DFT results

Crystal	Space group	System	Functional	Remark	Result
tetragonal LiNaTe	No. 129	-	DFT-PBEsol	doubtful	harmonic average of the effective mass of holes over crystal directions 0.460 m0
Y2NiGe3	P6/mmm	Pt substituting for Ni, 1 in 4	DFT-r2SCAN	-	electronic density of states near the Fermi level (within about 0.4 eV) 0.342 states/eV per atom
ScHf2Fe9	R-3m	-	DFT-r2SCAN	-	electronic density of states near the Fermi level (within about 0.4 eV) 0.532 states/eV per atom; near-EF spin polarization -27.66 %; largest atomic spin magnetic moment 2.670 μB
orthorhombic Se₃Sn₂Sr	No. 26	-	DFT-HSE06	-	calculated bandgap 0.69 eV
KH2MnPO5	Pmn21	-	DFT-r2SCAN	not the ground state; doubtful: two programs disagree under PBEsol	electron band mass 0.47 m0
(11-20) trigonal C₄Si₂TiW surface	No. 156	7.9 Å slab	DFT-r2SCAN	-	work function Φ 4.19 eV
rhombohedral C₅Si₄W	No. 160	Si-site Ga (site 4 of 4), substitution level 1/16	DFT-PBEsol	doubtful: the cells may differ in a second way, such as a distortion that only some of them made, so their differences needn't come from the stated change	electronic density of states near the Fermi level (within about 0.4 eV) 0.224 states/eV per atom
MgCdZn4O6	Pm	neutral O vacancy (site 5 of 6), 24-atom cell, from the pure elements	r2SCAN+D3(BJ)-ATM	-	energy of formation 4.71 eV
tetragonal CaGe₂PdPt	No. 129	-	PET-MAD-S 1.6 (machine-learned potential)	-	formation energy per atom -0.80 eV per atom
(110) MnP-type IrSi surface	-	8.4 Å slab	r2SCAN+D3(BJ)	doubtful: it includes the strain energy of another functional's geometry	γ_surf 2.65 J m-2
(110) cubic FeV₂W surface	No. 225	4.2 Å slab	DFT-r2SCAN	-	mean NN distance 2.339 angstrom; vertical distance between the film's topmost and bottommost nuclei 2.140 angstrom; minimum nearest-neighbour distance 2.296 angstrom
CaMgScIn	F-43m	Y substituting for Sc, 1 in 8	SOGGA	doubtful: it includes the strain energy of another functional's geometry	substitution energy E_sub -0.19 eV
HfCuSi2	P4/nmm	(100) surface, 7.3 Å film	DFT-r2SCAN	-	mean NN distance 2.441 angstrom; vertical distance between the film's topmost and bottommost nuclei 5.738 angstrom; minimum nearest-neighbour distance 2.248 angstrom
tetragonal Ga₃PtRu₂	No. 123	-	rev-vdW-DF2	-	electronic density of states near the Fermi level (within about 0.4 eV) 0.501 states/eV per atom
rhombohedral Al₈Mn₅	-	Al-site Mg (next to 9 Al and 3 Mn), substitution level 1/16	MACE-MPA-0 (machine-learned potential)	-	substitution energy E_sub 1.05 eV
monoclinic ordered ZnSnP₁.₅Sb₀.₅	No. 5	Sb-site Bi, substitution level 1/4	DFT-HSE06	-	substitution energy E_sub 0.44 eV